First-principles data

tetragonal Rh₄Pt₅Zn (P4/mmm), (101) surface, 8.1 Å thick film by BEEF-vdW → D(E) averaged from about 0.2 eV below to about 0.2 eV above EF 1.589 states/eV per atom
monoclinic K₂H₂MnOF₅ (P2₁/m) by hybrid DFT (HSE06) (remark: not the ground state) → unit-cell parameter a 6.010 Å, cell length b 8.168 Å, c 6.470 Å